Calculated properties

RPBE ΔSCF on r²SCAN+rVV10 geometries gives a C atom (bonded to 3 H and Si; one of 3 alike) of intact adsorbed SiMe3(NEt2) on bare Ru(0001) surface (θ = 0.99 nm⁻²) (remark: not checked against measurements; the hole is probably overscreened in this small cell; a charge-transfer final state, so the main line may lie higher) a core-level C 1s binding-energy shift (relative to C bonded to 3 H and Si in gaseous SiMe3(NEt2), after adding the adsorbate-free surface's work function) of 0.40 eV. HSE06 predicts that an Al–vacancy defect pair (AlHf–VO) in monoclinic HfO<sub>2</sub> (P2<sub>1</sub>/c, #14) (charge 0, spin 1/2, on the O site with 3 Hf at a mean 2.08 Å, about C1 symmetry, nucleus: Hf with 6 O at 2.03 to 2.25 Å, 3.41 Å from the atom with the most spin) (remark: hardly checked against measurements for such a metal; the orbital term is left out, and may be large; the isotropic part lacks core polarization) has a ¹⁷⁷Hf HFC principal value A<sub>ii</sub> (lowest in magnitude) of 104 MHz, a hafnium-177 hyperfine interaction tensor eigenvalue with the middle absolute value of 110 MHz and a hafnium-177 hyperfine interaction tensor eigenvalue farthest from zero of 137 MHz. r²SCAN predicts that nitrogen at a Σ5 (001) twist boundary in body-centered cubic molybdenum (interstitial solute, 1.01×10¹⁴ atoms/cm²) has a minimum N-Mo internuclear distance of 2.11 Å, a Bader-analysis charge state of the nitrogen solute (negative = electrons gained) of -1.50 e and an expansion normal to the boundary relative to the clean boundary of 0.04 Å. LAK on r²SCAN geometries gives an In atom (bonded to 6 O at 2.08 to 2.32 Å) in a-InGaZnO<sub>4</sub> at a low density of 4.75 g/cm³ (defect-free quenched configuration #8) (remark: such values missed their lab check, which had only other elements; a learned potential made the glass) a ¹¹⁵In nuclear quadrupole coupling constant (C_Q) of 172 MHz. r²SCAN+rVV10 predicts that SiHMe3 adsorbed on α-cristobalite SiO2(101) with 4.9 Si-CH3 per nm² (non-dissociative adsorption, θ = 0.61 nm⁻²) has a surface preparation energy (distortion to the adsorption geometry) of 0.02 eV, a distortion energy of the adsorbate, E<sub>dist</sub>,ads of 0.00 eV, an interaction energy between the deformed adsorbate and the deformed surface of -0.31 eV and a nonlocal dispersion contribution to the adsorption energy of -0.24 eV. HSE06 gives an Al–C defect pair (AlSi–CSi) in diamond cubic Si (most stable geometry for each charge state) a ΔE^f (q = -1, E<sub>F</sub> = E<sub>v</sub>, hydrostatic, ΔV/V<sub>0</sub> = -1.5%) of -194 meV, a ΔE^f (q = -1, E<sub>F</sub> = E<sub>v</sub>, hydrostatic, ΔV/V<sub>0</sub> = +1.5%) of 185 meV, a ΔE<sub>f</sub> at -2% biaxial strain in the (001) plane, lowest-energy defect orientation, q = -1, E<sub>F</sub> = E<sub>VBM</sub> of -432 meV, a ΔE<sub>f</sub> at +2% biaxial strain in the (001) plane, lowest-energy defect orientation, q = -1, E<sub>F</sub> = E<sub>VBM</sub> of 132 meV, a change in defect formation energy at -1% strain under uniaxial stress along [110] for charge state -1, most favorable orientation, Fermi level at the VBM of -154 meV and a change in defect formation energy at +1% strain under uniaxial stress along [110] for charge state -1, most favorable orientation, Fermi level at the VBM of 29 meV. HSE06//r²SCAN+rVV10 predicts that the reaction N(surface) + 3 HF(g) → 3 F(surface) + NH3(g) on rearranged form of amorphous Si3N4 with F and NH, after replacing 2.6 N per nm² by 3 F each (A = 1.16 nm² per surface cell) (remark: not checked against measurements; a rebuilt layer, which a real surface needn't reach; its edge-sharing tetrahedra may be unusually reactive; one patch of a glass that a learned potential made) has a mean ΔE<sub>rxn</sub> from zero up to this coverage of -3.82 eV and an interval-averaged reaction energy (coverage from 1.7/nm² to the current coverage) of -3.54 eV. transition-state theory on rev-vdW-DF2 on r²SCAN+rVV10 geometries predicts that one NH3 molecule in CH<sub>2</sub>-bridged OSG (SiCOH) with CH<sub>2</sub> at 25% of the bridging sites (modeled as Si<sub>32</sub>C<sub>16</sub>O<sub>48</sub>H<sub>32</sub>) (remark: not checked against measurements; the glass is a bond-switching model; may hold only below about 10^4 Pa; uncertain by an order of magnitude or more; a real film may be far more permeable; in some cells a lower path may be missing, or the top is approximate, as no saddle converged, or what the saddle joins is unconfirmed) has a base-10 logarithm of the dilute-gas permeability P in mol/(m s Pa) at 25 °C, median across 5 cells of -23.9. HSE06 gives oxygen vacancy (V_O) in the vicinity of the SiO<sub>2</sub>/Si(110) interface (0.2 Å from interface 1 in a-SiO<sub>2</sub>, coordinated by 2 Si) (remark: one site in one model; one charge is only metastable; this method missed its lab check; includes rebonding) an unrelaxed charge transition level (+1 → 0, initial-state geometry) with respect to the valence band top of Si of 1.08 eV, an E<sub>relax</sub> after vertical transition (+1 → 0) of 2.70 eV and an offset ΔQ of the potential energy minima in the configuration coordinate diagram, +1/0 of 13.7 amu^½ Å. PBEsol ΔSCF on r²SCAN+rVV10 geometries predicts that a surface Ni atom (bonded to 6 Al and 4 Ni, and to C of the adsorbate; 0.1 Å below the adsorbate-free surface's top heavy atom; one of 2 alike) beside intact adsorbed CH3 on bare NiAl(110) (coverage 1.08 per nm²) (remark: its lab check passed, but had no case like this) has a binding energy of the Ni 2p3/2 photoemission line (zero at the Fermi level, calibrated using one measured line) of 852.57 eV and a Ni 2p3/2 relative binding energy (substrate line set to zero) of -0.30 eV.